Relaxed structures from a DFT study of interstitial H near the interface of amorphous Al2O3 on amorphous Si3N4

They can include metastable forms and reference structures, such as a clean host or a free molecule. Learned potentials proposed many of the starting structures, and made any amorphous part.

A periodic cell (Al52HN72O78Si54, net moment 1 μB), relaxed in r2SCAN:
257
Lattice="11 0 0 0 11 0 0 0 22.616" pbc="T T T"
Si 0.854 6.192 0.145
O 3.91 7.599 0.092
Si 5.815 1.15 0.162
N 6.54 2.694 0.198
O 0.108 4.724 0.208
N 10.771 1.939 0.403
N 4.52 4.938 0.385
N 0.099 10.242 0.433
O 10.995 7.526 0.507
Si 10.118 8.889 0.702
N 2.311 3.225 0.775
Si 5.976 4.199 0.776
Al 1.981 9.875 0.751
Al 8.893 2.419 0.944
O 8.638 0.641 1.075
Si 3.176 1.732 1.055
H 6.261 7.197 1.081
N 2.138 6.02 1.223
N 1.982 0.599 1.33
Si 3.125 4.627 1.329
N 6.84 9.359 1.315
Si 0.319 0.656 1.504
Si 3.18 7.321 1.56
N 8.79 6.019 1.658
N 6.061 0.537 1.764
Si 7.579 10.8 1.989
N 2.326 8.687 2.097
N 9.439 9.007 2.239
N 6.404 4.676 2.365
Si 5.819 8.242 2.372
N 4.071 1.852 2.526
N 4.494 6.993 2.632
Si 8.694 7.456 2.626
N 8.832 3.168 2.672
Si 8.126 4.742 2.663
Si 4.841 0.335 3.041
N 3.637 4.446 3.017
N 4.795 9.54 2.989
N 10.948 0.299 3.136
Si 5.036 5.433 3.226
N 7.097 7.508 3.287
Si 3.178 9.246 3.465
Si 9.716 10.128 3.586
N 8.133 10.842 3.628
Si 3.379 2.897 3.72
N 2.907 10.942 3.902
Si 1.362 0.812 4.045
N 1.694 2.48 3.96
N 9.535 7.218 4.032
N 0.376 4.917 4.12
Si 8.862 3.112 4.429
N 8.429 4.989 4.434
N 5.615 0.669 4.524
Si 10.162 5.81 4.685
Si 7.208 6.457 4.674
N 5.709 5.621 4.808
Si 7.227 0.447 4.965
Si 0.721 3.554 4.966
N 2.768 8.789 5.123
N 10.054 9.499 5.15
N 7.668 2.208 5.274
N 4.041 2.761 5.342
N 10.237 2.788 5.482
Si 9.348 7.969 5.581
Si 2.753 10.481 5.601
N 1.195 0.222 5.67
Si 4.916 1.366 5.889
N 7.638 7.486 5.956
N 10.257 6.67 6.21
N 7.226 10.311 6.322
Si 10.9 10.413 6.347
Si 5.213 5.523 6.432
N 1.509 3.702 6.505
Si 2.96 7.815 6.48
N 3.845 0.262 6.626
Si 3.183 3.425 6.686
N 4.643 7.234 6.712
Si 7.186 2.91 6.802
N 9.755 0.501 7.029
N 3.79 4.946 7.04
Si 7.19 8.666 7.065
N 6.067 1.635 7.176
Si 10.047 2.163 7.162
N 1.851 6.716 7.23
N 6.289 4.377 7.268
Si 8.381 10.687 7.53
Si 0.172 6.488 7.569
N 0.459 9.418 7.615
N 8.799 8.986 7.651
N 8.635 2.879 7.81
N 3.196 8.969 7.833
N 3.51 2.516 8.121
Si 0.886 3.909 8.132
Si 3.545 0.824 8.22
Si 2.941 5.822 8.242
Si 4.569 7.992 8.235
N 0.263 2.364 8.467
N 10.701 5.056 8.469
N 6.197 8.424 8.545
Si 10.171 8.85 8.609
Si 1.838 9.641 8.626
N 2.062 0.309 8.812
Si 6.281 1.111 8.82
N 7.632 0.042 9.035
Si 6.054 4.061 9.043
N 10.687 7.357 8.962
N 2.157 4.582 9.069
N 4.787 0.476 9.372
N 3.832 6.871 9.382
Si 8.312 3.247 9.474
N 6.723 2.546 9.574
Si 3.275 3.416 9.593
N 7.525 4.816 9.57
Si 1.195 1.521 9.676
Si 10.597 6.027 9.95
N 4.678 4.299 10.004
N 9.928 9.784 9.963
Si 6.207 8.439 10.284
N 1.616 9.137 10.259
Si 8.399 10.328 10.427
N 2.345 2.437 10.625
Al 3.079 8.114 10.692
N 9.373 3.077 10.813
O 6.308 6.749 10.83
N 4.714 9.101 10.833
Si 7.682 5.749 10.888
O 9.231 6.2 10.92
Si 4.598 10.846 10.943
N 0.285 0.822 10.97
Al 4.575 5.803 11.037
Si 0.312 10.033 10.95
O 0.74 5.922 11.059
N 7.49 9.049 11.189
Si 9.858 1.601 11.558
N 8.666 0.437 11.66
O 3.265 0.099 11.924
O 3.44 6.907 11.943
N 5.69 0.443 12.118
Al 2.665 1.756 12.307
Al 9.241 4.005 12.423
O 7.674 4.97 12.413
O 10.997 9.568 12.42
O 4.976 5.174 12.775
Al 0.958 5.811 12.761
Al 7.367 0.32 12.882
Al 7.311 8.47 12.968
O 4.001 2.778 13.05
O 9.835 2.328 13.177
O 2.005 4.454 13.337
O 10.579 4.72 13.254
Al 5.364 1.78 13.422
Al 4.751 10.258 13.401
Al 4.305 7.274 13.47
O 6.165 7.251 13.461
O 1.446 1.71 13.704
O 1.157 7.204 13.705
Al 9.941 9.734 13.708
Al 6.505 5.493 13.781
O 8.888 8.277 13.788
O 7.101 1.795 13.911
Al 0.65 3.375 13.91
Al 3.701 4.409 13.921
O 3.935 8.879 13.925
O 6.626 9.858 13.882
O 8.751 10.919 14.246
O 4.479 0.619 14.473
Al 8.823 1.718 14.836
O 3.82 6.174 14.76
O 0.279 9.877 14.882
Al 1.01 0.544 15.048
O 7.905 5.952 14.999
Al 0.883 8.214 15.009
O 5.965 4.268 15.09
Al 8.828 7.41 15.376
O 8.777 3.427 15.477
Al 7.479 10.273 15.549
O 3.405 3.675 15.625
O 10.513 1.263 15.706
O 0.577 3.575 15.684
O 10.535 7.404 15.946
O 2.345 0.136 16.109
Al 7.477 4.564 16.127
Al 4.264 0.28 16.195
Al 3.098 6.786 16.215
O 2.185 8.301 16.191
O 8.118 8.77 16.312
O 8.18 0.88 16.434
O 6.038 10.73 16.403
Al 4.973 3.475 16.486
Al 10.09 3.592 16.648
O 1.766 5.694 16.588
Al 2.01 3.943 16.678
O 4.868 1.778 16.903
Al 0.188 6.309 17.179
Al 6.617 1.342 17.283
O 6.798 3.234 17.33
O 9.809 5.205 17.34
Al 2.346 9.724 17.271
Al 9.914 0.817 17.354
O 6.845 5.718 17.396
O 4.155 6.906 17.593
O 3.999 10.125 17.588
O 9.605 2.502 17.962
O 4.506 4.196 18.035
Al 5.888 7.021 18.044
O 9.556 10.197 18.079
Al 8.209 8.967 18.204
O 0.487 0.802 18.343
O 1.508 3.434 18.299
O 6.386 8.658 18.261
O 1.383 9.276 18.636
Al 6.274 4.501 18.745
Al 5.413 10.114 18.652
O 6.707 0.402 18.827
O 0.793 6.463 18.81
O 8.966 7.472 18.83
Al 3.805 6.212 19.277
Al 10.998 10.292 19.292
Al 1.472 1.926 19.395
Al 9.209 5.786 19.361
Al 9.19 3.191 19.504
O 5.55 6.105 19.545
Al 4.015 3.372 19.594
O 7.919 4.513 19.559
O 3.259 1.785 19.669
O 10.36 4.477 19.772
Al 1.13 4.828 19.897
Al 1.307 7.815 19.88
O 2.978 4.819 19.952
O 3.139 7.662 20.033
O 5.689 3.447 20.139
O 7.959 9.46 20.147
O 4.504 10.16 20.173
Al 7.899 0.343 20.267
O 9.773 0.273 20.446
O 8.102 2.127 20.354
O 10.866 8.786 20.413
Al 9.213 8.178 20.604
O 1.376 0.532 20.681
Al 3.294 0.333 20.931
O 1.078 3.151 20.899
O 9.101 6.449 21.085
Al 7.17 3.446 21.202
O 1.15 6.324 21.164
Al 4.079 8.685 21.203
O 5.852 8.123 21.437
O 6.741 0.125 21.74
Al 10.919 0.527 21.692
O 2.802 9.749 21.853
Al 7.056 9.305 22.028
O 6.832 5.238 22.221
O 8.779 3.73 22.273
O 8.831 8.747 22.3
N 4.165 1.173 22.379
Al 5.431 6.574 22.424
Si 0.824 3.262 22.546
Al 8.69 5.484 22.512

A periodic cell (Al52HN72O78Si54, charge +1), relaxed in r2SCAN:
257
Lattice="11 0 0 0 11 0 0 0 22.616" pbc="T T T"
Si 5.824 1.097 0.126
O 3.902 7.59 0.101
O 0.108 4.708 0.231
Si 0.823 6.192 0.175
N 6.523 2.646 0.261
N 10.794 1.94 0.417
N 4.517 4.933 0.392
N 0.091 10.239 0.441
O 10.948 7.529 0.58
Si 10.079 8.907 0.686
Al 1.977 9.853 0.74
N 2.337 3.196 0.777
Si 5.963 4.178 0.797
Si 3.207 1.699 1.043
Al 8.931 2.44 0.965
O 8.67 0.666 1.059
H 6.257 7.361 1.069
N 2.123 6.001 1.236
N 2.007 0.573 1.327
Si 3.123 4.611 1.331
N 6.588 9.644 1.291
Si 0.348 0.657 1.508
N 6.087 0.134 1.646
N 8.765 6.053 1.645
Si 3.163 7.299 1.562
Si 7.808 10.686 2.01
N 2.312 8.669 2.099
N 9.261 9.152 2.193
N 6.41 4.679 2.371
Si 5.749 8.218 2.402
N 4.168 1.794 2.49
N 4.478 6.952 2.627
Si 8.67 7.481 2.62
N 8.849 3.196 2.677
Si 8.131 4.764 2.658
N 3.659 4.404 3.004
Si 4.824 0.242 3.074
N 10.988 0.296 3.142
N 4.76 9.476 3.067
Si 5.037 5.407 3.232
N 7.085 7.549 3.282
Si 3.126 9.219 3.49
Si 9.755 10.171 3.642
Si 3.432 2.852 3.7
N 8.186 10.902 3.663
N 1.732 2.475 3.935
N 2.931 10.934 3.91
N 9.611 7.294 3.968
Si 1.393 0.819 4.06
N 0.384 4.917 4.08
Si 8.883 3.144 4.433
N 8.444 5.054 4.41
N 5.646 0.664 4.504
Si 10.194 5.853 4.63
Si 7.192 6.474 4.673
N 5.71 5.627 4.806
Si 0.747 3.564 4.941
Si 7.25 0.488 4.985
N 2.724 8.782 5.136
N 10.097 9.514 5.167
N 7.674 2.251 5.268
N 4.069 2.748 5.329
N 10.258 2.802 5.467
Si 9.373 7.988 5.567
Si 2.77 10.473 5.624
N 1.222 0.236 5.682
Si 4.942 1.359 5.883
N 7.661 7.51 5.929
N 10.281 6.681 6.168
N 7.251 10.327 6.315
Si 5.217 5.532 6.437
Si 10.928 10.434 6.373
N 1.529 3.701 6.481
Si 2.953 7.808 6.488
N 3.879 0.254 6.624
Si 3.202 3.423 6.672
N 4.646 7.242 6.702
Si 7.197 2.932 6.808
N 9.768 0.518 7.02
N 3.795 4.948 7.029
Si 7.208 8.68 7.058
N 6.091 1.637 7.163
Si 10.062 2.181 7.159
N 1.852 6.709 7.227
N 6.296 4.392 7.268
Si 8.401 10.697 7.531
Si 0.17 6.482 7.55
N 8.82 8.994 7.634
N 0.472 9.428 7.628
N 8.649 2.895 7.803
N 3.2 8.972 7.826
N 3.527 2.517 8.108
Si 0.902 3.91 8.115
Si 3.564 0.827 8.219
Si 2.948 5.82 8.241
Si 4.578 7.998 8.229
N 10.709 5.051 8.445
N 0.282 2.366 8.452
N 6.21 8.426 8.532
Si 10.18 8.85 8.613
Si 1.851 9.645 8.636
N 2.08 0.313 8.808
Si 6.297 1.114 8.816
N 10.68 7.347 8.941
N 7.647 0.044 9.031
Si 6.063 4.069 9.046
N 2.166 4.577 9.059
N 4.804 0.481 9.369
N 3.839 6.874 9.372
Si 8.324 3.258 9.47
N 6.735 2.553 9.56
Si 3.285 3.414 9.587
N 7.534 4.823 9.568
Si 1.206 1.524 9.672
Si 10.604 6.022 9.937
N 4.684 4.302 10
N 9.932 9.774 9.969
Si 6.213 8.441 10.278
N 1.62 9.136 10.262
Si 8.405 10.329 10.43
N 2.357 2.436 10.618
Al 3.086 8.113 10.691
N 9.383 3.083 10.808
O 6.313 6.753 10.826
N 4.716 9.104 10.816
Si 7.69 5.756 10.888
O 9.242 6.199 10.913
Si 4.604 10.85 10.941
N 0.288 0.825 10.959
Al 4.583 5.801 11.044
O 0.748 5.919 11.045
Si 0.318 10.036 10.954
N 7.49 9.054 11.188
Si 9.862 1.605 11.555
N 8.668 0.443 11.658
O 3.268 0.1 11.921
O 3.446 6.906 11.94
N 5.69 0.445 12.119
Al 2.665 1.758 12.308
Al 9.243 4.011 12.419
O 7.678 4.979 12.412
O 0.006 9.587 12.429
O 4.978 5.168 12.778
Al 0.959 5.812 12.752
Al 7.367 0.323 12.881
Al 7.303 8.473 12.968
O 3.997 2.778 13.058
O 9.832 2.333 13.175
O 2.004 4.455 13.337
O 10.579 4.726 13.25
Al 5.362 1.782 13.426
Al 4.742 10.263 13.4
Al 4.301 7.277 13.473
O 6.16 7.252 13.461
O 1.44 1.712 13.703
O 1.152 7.204 13.701
Al 9.936 9.736 13.708
Al 6.502 5.493 13.782
O 8.885 8.277 13.781
O 7.098 1.797 13.913
Al 0.647 3.38 13.911
Al 3.699 4.409 13.926
O 3.926 8.882 13.922
O 6.619 9.861 13.885
O 8.744 10.921 14.244
O 4.478 0.618 14.479
Al 8.817 1.722 14.832
O 3.812 6.175 14.761
O 0.265 9.873 14.893
Al 1 0.543 15.044
O 7.896 5.951 15.006
Al 0.875 8.211 15.008
O 5.954 4.269 15.1
Al 8.824 7.407 15.365
O 8.766 3.429 15.485
Al 7.464 10.275 15.546
O 3.396 3.681 15.637
O 10.506 1.266 15.707
O 0.565 3.586 15.687
O 10.527 7.393 15.949
O 2.33 0.136 16.113
Al 7.464 4.564 16.133
Al 4.246 0.279 16.198
Al 3.092 6.787 16.216
O 2.171 8.297 16.199
O 8.115 8.769 16.303
O 8.167 0.878 16.429
O 6.025 10.714 16.426
Al 4.962 3.477 16.497
O 1.765 5.696 16.615
Al 10.079 3.593 16.651
Al 1.998 3.943 16.684
O 4.862 1.776 16.904
Al 0.182 6.309 17.188
Al 9.903 0.816 17.349
Al 6.609 1.345 17.279
O 6.789 3.233 17.345
Al 2.322 9.722 17.276
O 9.803 5.202 17.369
O 6.841 5.713 17.412
O 4.151 6.9 17.595
O 3.974 10.126 17.596
O 9.595 2.498 17.965
O 4.502 4.191 18.059
Al 5.88 7.014 18.053
O 9.528 10.203 18.098
Al 8.202 8.954 18.175
O 0.474 0.793 18.348
O 1.497 3.431 18.308
O 6.385 8.651 18.265
O 1.357 9.264 18.648
Al 5.411 10.115 18.624
O 6.706 0.406 18.823
Al 6.27 4.496 18.762
O 0.759 6.455 18.836
O 8.954 7.477 18.84
Al 3.792 6.195 19.267
Al 10.981 10.287 19.298
Al 1.466 1.92 19.39
Al 9.212 5.781 19.35
Al 9.176 3.196 19.499
Al 4.007 3.367 19.611
O 7.912 4.514 19.575
O 5.537 6.102 19.56
O 3.254 1.776 19.672
O 10.349 4.468 19.801
Al 1.116 4.822 19.906
Al 1.283 7.811 19.896
O 2.963 4.815 19.97
O 3.116 7.641 20.031
Al 7.912 0.35 20.231
O 5.681 3.44 20.171
O 7.933 9.46 20.171
O 4.509 10.139 20.166
O 8.107 2.128 20.368
O 10.838 8.787 20.445
O 9.768 0.267 20.457
Al 9.183 8.172 20.604
O 1.373 0.528 20.686
Al 3.288 0.313 20.909
O 1.084 3.147 20.909
O 9.088 6.451 21.091
Al 7.161 3.414 21.229
O 1.118 6.346 21.2
Al 4.059 8.664 21.185
O 5.836 8.107 21.438
O 6.745 0.144 21.686
Al 10.919 0.534 21.694
O 2.785 9.726 21.837
Al 7.015 9.34 21.939
O 6.815 5.232 22.249
O 8.752 3.73 22.303
O 8.755 8.739 22.333
N 4.178 1.13 22.362
Al 5.416 6.562 22.421
Al 8.666 5.49 22.507
Si 0.845 3.257 22.552

A periodic cell (Al52HN72O78Si54, net moment 1 μB), relaxed in r2SCAN:
257
Lattice="11 0 0 0 11 0 0 0 22.616" pbc="T T T"
Si 0.909 6.19 0.112
Si 5.853 1.113 0.211
N 6.661 2.634 0.212
O 0.139 4.736 0.216
N 4.535 4.709 0.295
N 10.752 1.904 0.4
N 0.16 10.217 0.434
O 0.052 7.505 0.518
Si 10.183 8.873 0.717
Al 2.036 9.877 0.724
N 2.277 3.197 0.788
Si 6.029 4.121 0.789
Al 8.812 2.338 0.935
O 8.62 0.526 1.077
Si 3.193 1.728 1.057
N 2.275 6.034 1.093
N 2.004 0.588 1.317
Si 3.147 4.575 1.29
N 6.893 9.104 1.317
Si 3.391 7.298 1.359
Si 0.337 0.64 1.502
N 8.797 6.005 1.651
N 6.082 0.544 1.792
N 2.56 8.658 1.97
Si 7.514 10.673 1.966
N 9.512 8.974 2.248
N 6.45 4.609 2.358
N 4.737 6.956 2.37
N 4.071 1.871 2.53
Si 5.894 8.31 2.5
Si 8.701 7.453 2.61
N 8.858 3.129 2.665
Si 8.173 4.71 2.656
Si 4.903 0.375 3.039
N 3.672 4.475 2.98
N 10.948 0.297 3.133
N 4.878 9.546 3.131
Si 5.112 5.421 3.168
N 7.134 7.458 3.327
Si 3.229 9.254 3.44
Si 9.716 10.113 3.576
N 8.104 10.757 3.615
Si 3.39 2.917 3.713
N 2.89 10.923 3.875
Si 1.363 0.809 4.043
N 1.709 2.478 3.963
N 9.556 7.192 4.018
N 0.402 4.904 4.107
Si 8.883 3.078 4.423
N 8.452 4.957 4.432
N 5.63 0.709 4.535
Si 10.191 5.797 4.677
Si 7.246 6.413 4.699
N 5.71 5.625 4.781
Si 7.234 0.418 4.957
Si 0.734 3.544 4.966
N 2.766 8.766 5.089
N 10.059 9.489 5.148
N 7.7 2.176 5.277
N 4.048 2.78 5.339
N 10.256 2.774 5.481
Si 9.369 7.949 5.558
Si 2.756 10.465 5.58
N 1.199 0.21 5.667
Si 4.919 1.38 5.891
N 7.665 7.459 5.972
N 10.279 6.659 6.201
N 7.226 10.296 6.327
Si 10.901 10.403 6.346
Si 5.214 5.517 6.413
N 1.514 3.705 6.506
Si 2.962 7.807 6.462
N 3.842 0.265 6.607
Si 3.186 3.429 6.685
N 4.649 7.231 6.694
Si 7.201 2.898 6.794
N 9.758 0.491 7.032
N 3.8 4.945 7.045
Si 7.207 8.65 7.068
N 6.071 1.635 7.177
Si 10.054 2.153 7.162
N 6.301 4.375 7.248
N 1.859 6.711 7.225
Si 8.38 10.681 7.537
Si 0.18 6.484 7.569
N 0.46 9.412 7.618
N 8.796 8.987 7.675
N 8.643 2.874 7.809
N 3.197 8.967 7.811
N 3.512 2.51 8.115
Si 0.89 3.905 8.132
Si 3.546 0.817 8.208
Si 2.947 5.821 8.244
Si 4.571 7.988 8.219
N 0.269 2.359 8.466
N 10.703 5.05 8.466
N 6.198 8.417 8.541
Si 10.173 8.845 8.616
Si 1.841 9.633 8.622
N 2.066 0.302 8.81
Si 6.283 1.113 8.821
N 7.637 0.048 9.044
Si 6.059 4.064 9.03
N 10.694 7.351 8.962
N 2.163 4.578 9.066
N 4.787 0.476 9.368
N 3.835 6.874 9.373
Si 8.313 3.245 9.471
N 6.723 2.55 9.57
Si 3.281 3.411 9.588
N 7.529 4.816 9.569
Si 1.2 1.514 9.673
Si 10.597 6.02 9.947
N 4.683 4.298 9.994
N 9.931 9.773 9.975
Si 6.203 8.436 10.28
N 1.623 9.131 10.259
Si 8.401 10.323 10.434
N 2.352 2.43 10.62
Al 3.087 8.104 10.691
N 9.366 3.069 10.817
O 6.307 6.745 10.824
N 4.712 9.103 10.829
Si 7.682 5.749 10.891
O 9.232 6.197 10.919
Si 4.598 10.846 10.941
N 0.288 0.819 10.97
Si 0.318 10.026 10.955
Al 4.591 5.787 11.053
O 0.739 5.902 11.055
N 7.478 9.053 11.195
Si 9.86 1.595 11.562
N 8.675 0.422 11.681
O 3.269 0.099 11.94
O 3.455 6.894 11.94
N 5.684 0.451 12.121
Al 2.651 1.755 12.306
Al 9.226 4.005 12.423
O 7.673 4.982 12.426
O 0.002 9.573 12.43
O 4.987 5.132 12.784
Al 0.944 5.798 12.758
Al 7.357 0.325 12.891
Al 7.281 8.485 12.977
O 3.977 2.767 13.074
O 9.837 2.33 13.182
O 1.983 4.434 13.337
O 10.559 4.723 13.256
Al 5.358 1.791 13.424
O 6.146 7.247 13.432
Al 4.72 10.278 13.401
Al 4.293 7.295 13.476
O 1.427 1.703 13.697
O 1.132 7.202 13.684
Al 9.918 9.758 13.697
Al 6.493 5.499 13.805
O 8.863 8.299 13.793
O 7.094 1.815 13.903
Al 0.618 3.362 13.898
Al 3.681 4.407 13.926
O 3.889 8.898 13.891
O 6.599 9.871 13.908
O 8.724 10.928 14.265
O 4.509 0.627 14.504
O 3.756 6.161 14.713
Al 8.792 1.731 14.843
O 0.255 9.885 14.883
Al 0.984 0.55 15.041
O 7.889 5.974 15.043
Al 0.862 8.219 14.982
O 5.959 4.309 15.15
Al 8.813 7.436 15.375
O 8.742 3.438 15.48
Al 7.443 10.286 15.58
O 10.489 1.266 15.707
O 0.555 3.563 15.674
O 3.409 3.699 15.67
O 10.516 7.415 15.933
O 2.328 0.16 16.096
Al 4.246 0.316 16.219
Al 7.47 4.603 16.196
Al 3.065 6.774 16.181
O 2.174 8.299 16.153
O 8.101 8.779 16.345
O 8.143 0.9 16.437
Al 4.978 3.523 16.546
O 6.019 10.711 16.509
Al 10.066 3.589 16.63
O 1.723 5.693 16.556
Al 1.976 3.945 16.671
O 4.877 1.809 16.938
Al 0.15 6.31 17.16
Al 5.869 7.287 17.169
Al 2.322 9.723 17.224
Al 6.626 1.391 17.34
O 9.767 5.201 17.323
Al 9.908 0.821 17.357
O 6.795 3.279 17.384
O 6.786 5.777 17.501
O 4.147 6.842 17.561
O 3.961 10.125 17.573
O 9.597 2.506 17.952
O 4.529 4.273 18.116
O 9.554 10.204 18.07
Al 8.213 8.948 18.236
O 1.501 3.437 18.299
O 6.362 8.581 18.331
O 0.484 0.814 18.354
O 1.354 9.265 18.575
Al 5.437 10.12 18.553
Al 6.258 4.601 18.836
O 0.784 6.444 18.778
O 9.043 7.475 18.823
O 6.731 0.401 18.852
Al 3.829 6.171 19.195
Al 0.004 10.287 19.273
Al 1.482 1.925 19.406
Al 9.205 5.792 19.363
Al 9.204 3.194 19.495
O 7.919 4.519 19.598
O 3.274 1.797 19.674
Al 4.033 3.38 19.652
O 10.358 4.487 19.759
Al 1.317 7.801 19.814
Al 1.127 4.819 19.874
O 3.137 7.657 19.927
O 2.956 4.813 19.966
O 5.388 5.979 19.998
O 8.021 9.434 20.113
O 4.532 10.156 20.113
O 5.721 3.397 20.17
Al 7.929 0.311 20.273
O 8.151 2.097 20.342
H 6.35 8.107 20.315
O 10.927 8.789 20.409
O 9.804 0.239 20.455
Al 9.289 8.179 20.597
O 1.423 0.514 20.685
Al 3.346 0.341 20.92
O 1.05 3.133 20.899
O 1.149 6.329 21.125
O 9.095 6.46 21.088
Al 4.073 8.676 21.076
Al 7.226 3.387 21.199
O 6.028 8.164 21.237
Al 10.958 0.498 21.691
O 6.779 0.073 21.766
Al 5.245 6.07 21.803
O 2.877 9.715 21.841
Al 7.174 9.303 22.141
O 6.842 5.219 22.244
O 8.814 3.72 22.261
O 8.931 8.779 22.272
N 4.206 1.183 22.381
Al 8.729 5.468 22.511
O 4.137 7.44 22.453
Si 0.795 3.241 22.552
